Calculated properties

Calculations on the C₂GeSi(100) surface [P4̄m2] (7.9 Å film, hydrogen-capped) with SCAN (remark: doubtful: it includes the strain energy of another functional's geometry) yield an E_surf with the bulk solid and H₂ molecules as reference states of -0.232 J m⁻².

With GGA-PBE, we obtain for Sb substituting for Mo (site 2 of 2) in MoN [P63/mmc] (1 in 16) a cell length a of 2.875 angstrom, a unit-cell parameter c of 11.61 angstrom, an average distance from the dopant site to its 6 nearest neighbors of 2.402 angstrom and a ΔV_atom/V_atom of 2.836 %.

With GGA-PBE, we obtain for SrCaScVO6 [I-4] a volumetric mass density of 4.397 g cm⁻³, a mean NN distance of 2.037 angstrom, a cell length a of 5.505 angstrom, a unit-cell parameter c of 7.965 angstrom, a mean nearest-neighbour (NN) distance of strontium for a coordination number of 12 of 2.790 angstrom and a mean nearest-neighbour (NN) distance of calcium for a coordination number of 12 of 2.782 angstrom.

With LDA, we obtain for Ge₂Sc₂Se₅ [P3̄m1] a calculated minimum direct band gap of 0.717 eV.

With PET-OMat-S (machine-learned potential), we obtain for Ga₃In₉La₂ [Cm] a shear modulus (VRH average) of 21.60 GPa, an isotropic Young's modulus in the Voigt–Reuss–Hill (VRH) scheme of 56.17 GPa, a maximum zone-centre phonon frequency ω_max of the modelled cell of 196.8 1/cm, an excess enthalpy over a mechanical mixture of P4/nbm LaIn₆ and P4/nbm LaGa₆ of 14.37 meV/atom, a Hill-averaged Poisson ratio of 0.300 and a polycrystalline longitudinal sound velocity of 3.315 km/s.

Calculations on the (010) surface of MgZn2O3 [Imm2] (4.9 Å film) with RPBE+U (remark: doubtful: it includes the strain energy of another functional's geometry) yield a surface energy per unit area of 0.82 J m⁻².

With r2SCAN+rVV10, we obtain for the Ca₂O₄Pb(010) surface [Pbam] (19.8 Å film) a surface energy per unit area of 1.40 J m⁻².

Calculations on a neutral Al vacancy in HfAl [P4/mmm] (32-atom cell) with r²SCAN yield a near-Fermi-level density of states (DOS, window half-width ≈ 0.4 eV) of 0.671 states/eV per atom.

With GGA-PBEsol, we obtain for the BC8 C(001) surface (4.5 Å film, hydrogen-capped) a calculated band gap of 2.79 eV. Experimentally, bulk C (diamond, Fd-3m) has a band gap of 5.5 eV (bulk).

Calculations on the (001) surface of BaSiN2 [Cmce] (3.8 Å film) with PET-MAD-S 1.6 (machine-learned potential) yield a surface energy per unit area of 1.28 J m⁻².

Calculations on a freestanding sheet of PbSe₃Sn [R3m] (2 layers) with vdW-DF-cx (remark: doubtful) yield a workfunction of 5.82 eV.

With PBE+D3(BJ), we obtain for a sheet of γ-GaSe [R3m] (3 layers) an effective mass of electrons of 0.13 m0.

With GGA-PBEsol, we obtain for the (100) surface of stishovite (O₂Si) (8.4 Å film) an E_vac − E_VBM of 8.65 eV. Experiment gives O2Si (amorphous) an ionisation energy of 9.4 eV.

With LAK, we obtain for GaN₂Sc [P3m1] a calculated band gap of 2.91 eV.

Calculations on the IrNiSi₂(100) surface [Pmn2₁] (5.2 Å film) with GGA-PBEsol yield a near-Fermi-level density of states (DOS, window half-width ≈ 0.2 eV) of 0.437 states/eV per atom.

With GGA-PBEsol, we obtain for the GaO₄TlZn(112̄0) surface [R3m] (8.5 Å film) a mean NN distance of 1.961 angstrom, a vertical distance between the film's topmost and bottommost nuclei of 7.147 angstrom and a min. internuclear distance of 1.844 angstrom.

Calculations on BGa₃NP₃ [Amm2] with MACE-MPA-0 (machine-learned potential) yield an incompressibility of 66 GPa.

Calculations on the CHf₂N(100) surface [C2/m] (9.7 Å film) with GGA-PBE yield a workfunction of 3.29 eV.

With PBE+D3(BJ), we obtain for Mo₄S₅Se₃ [Pm] a cell length a of 5.531 angstrom, a cell parameter along the b axis of 3.195 angstrom and a unit-cell parameter c of 12.33 angstrom.

Calculations on the neutral V(N) defect in AsGaInN [R3m] (under -1% of biaxial strain in the (0001) plane (on the ordered crystal's own axes), 28-atom cell, from the pure elements) with GGA-PBEsol (remark: doubtful: it includes the strain energy of another functional's geometry) yield an energy of formation of 1.23 eV.

With LAK, we obtain for the 6R-CaGe₂(112̄0) surface (6.0 Å film) a workfunction of 3.48 eV.

Calculations on Pd substituting for Ir in C15 YIr2 [Fd-3m] (1 in 16) with PET-MAD-S 1.6 (machine-learned potential) yield a substitution energy E_sub of -0.01 eV.

Calculations on the GeSi₂Sn(112̄0) surface [R3m] (6.2 Å film, hydrogen-capped) with MS2 yield an E_vac − E_VBM of 5.01 eV.

Calculations on As₄Mo₂P₄ReW [P1] with GGA-PBEsol yield a mean nearest-neighbour (NN) distance of rhenium for a coordination number of 7 of 2.518 angstrom.